DFT results

WNi2 [Immm] by SevenNet-0 (machine-learned potential) → bulk modulus B_0 280 GPa
orthorhombic NbVW2 [#65] by MACE-MPA-0 (machine-learned potential) → bulk modulus B_0 280 GPa
YNi4Al [Cmmm] by HSE06 → bulk modulus B_0 144 GPa
Zr2TiCo6Ge3 [Immm] by PET-OMat-S (machine-learned potential) → bulk modulus B_0 167 GPa
In6LuScO2 [Fm-3m] by PBEsol → bulk modulus B_0 70 GPa
orthorhombic MgCa2S3 [#71] by r2SCAN → bulk modulus B_0 66 GPa
monoclinic Cs3RbHFBr2 [#6] by PBEsol → bulk modulus B_0 13 GPa
orthorhombic Ti6N [#65] by HSE12 → bulk modulus B_0 148 GPa
trigonal BiSbSSe2 [#156] by LDA → bulk modulus B_0 39 GPa
trigonal KCu3O2 [#164] by PBEsol → bulk modulus B_0 20 GPa
tetragonal In2CO [#122] by PBEsol → bulk modulus B_0 113 GPa
tetragonal Sr2ZnO2Cl2 [#139] by PBEsol → bulk modulus B_0 65 GPa
WPtAu [P4/nmm] by EAM (force field) (remark: doubtful: it relaxed to a cell whose proportions differ from the given one's by over 8%) → bulk modulus B_0 162 GPa
trigonal Mg3STe2 [#164] by PET-OMAD-S (machine-learned potential) → bulk modulus B_0 56 GPa
BiSb3P4Te4 [P1] by LDA → bulk modulus B_0 22 GPa
orthorhombic Ag2ZnSiS2Se2 [#42] by PBEsol → bulk modulus B_0 67 GPa
tetragonal MnFeNi4Cu2N2 [#139] by PBEsol (remark: not the ground state) → bulk modulus B_0 195 GPa
tetragonal Ir2CdAl [#123] by rev-vdW-DF2 → bulk modulus B_0 188 GPa
tetragonal BaCa5Ga2O2 [#139] by PBEsol → bulk modulus B_0 50 GPa
hexagonal Ni6SnSb [#187] by optPBE-vdW → bulk modulus B_0 157 GPa
monoclinic GeSi4 [#12] by PBEsol → bulk modulus B_0 89 GPa
Ca2Zn3SSe4 [R3m] by SevenNet-0 (machine-learned potential) → bulk modulus B_0 45 GPa
Cd2Al2S2Se3 [P-3m1] by rVV10 → bulk modulus B_0 42 GPa
CaCuBN [P4/nmm] by PET-OMAD-S (machine-learned potential) → bulk modulus B_0 119 GPa
trigonal InAlBP3 [#156] by MACE-MPA-0 (machine-learned potential) → bulk modulus B_0 85 GPa
tetragonal SrAlGaGe2 [#119] by PET-MAD-S 1.6 (machine-learned potential) (remark: doubtful: it relaxed to a cell whose proportions differ from the given one's by over 8%) → bulk modulus B_0 48 GPa
trigonal SrLaPd2P2 [#164] by HSE06 → bulk modulus B_0 91 GPa
hexagonal YInCu2O4 [#187], 2:2 superlattice by PBEsol → bulk modulus B_0 130 GPa
rhombohedral YScAl2N4 [#160] by SevenNet-0 (machine-learned potential) → bulk modulus B_0 235 GPa
LiNaGeF6 [P312] by PET-MAD-S 1.6 (machine-learned potential) → bulk modulus B_0 39 GPa
KNa2SbO4 [I-42m] by PBEsol → bulk modulus B_0 38 GPa
monoclinic Sc4GeSe2Te [#10] by MACE-MPA-0 (machine-learned potential) → bulk modulus B_0 64 GPa